mazorite (Ba<sub>3</sub>(PO<sub>4</sub>)<sub>2</sub>), O<sub>i</sub> / r2SCAN with HSE06 band edges / (1−/2−) thermodynamic transition level above the valence band edge 3.87 eV / (1−/2−) thermodynamic transition level below the conduction band edge 3.13 eV